crystal & case & method & remark & result \\
\hline
SiH$_{4}$ adsorbed on the amorphous SiO$_{2}$ surface carrying 4.1 OH per square nanometre & adsorbed without dissociation, 0.69/nm² & RPA@PBEsol//r2SCAN+rVV10 & not checked against measurements; one small patch, and a learned potential made the glass; the surface is metastable, as it has a lower form & ΔE$_{ads}$ (negative means binding) -0.23 eV \\
Co(0001) with adsorbed POF$_{3}$ & - & detailed balance with unit sticking on r2SCAN+rVV10//rev-vdW-DF2 & the same calculation in rev-vdW-DF2 missed its lab check on binding energies; some starts fell apart, so it may be short-lived & log₁₀ of the desorption rate coefficient in s⁻¹ at 200 °C 10.9; log₁₀ of the desorption rate coefficient in s⁻¹ at 300 °C 11.6; log₁₀ of the desorption rate coefficient in s⁻¹ at 400 °C 12.1 \\
tetragonal Hf$_{0.25}$Zr$_{0.75}$O$_{2}$:Ce (P42/nmc, Ce at 3.12% of cations) & zero pressure, one Zr$_{24}$Hf$_{7}$CeO$_{64}$ SQS & DFT-LDA & the same calculation in r2SCAN+rVV10 missed its lab check & mean static k value at fixed strain 42.0; lowest principal static dielectric constant at constant strain 20.6; intermediate principal value of the clamped static dielectric tensor 51.9; greatest principal value of the static relative permittivity tensor at zero strain change 53.6 \\
a-Si$_{2}$N$_{2}$O with NH$_{2}$, OH and NH surface densities of 1.7, 3.4 and 3.4 nm⁻² & SiHCl3 adsorbed, lateral cell area 1.18 nm², under 10 Pa of gas & transition-state theory on ωB97M-V//r2SCAN+rVV10 & not checked against measurements; includes a surface proton's move; one patch of a glass that a learned potential made; the slab has a lower form & common logarithm of the fraction of sites occupied by the intact molecule at equilibrium at 250 °C, disregarding reactions -10.2 \\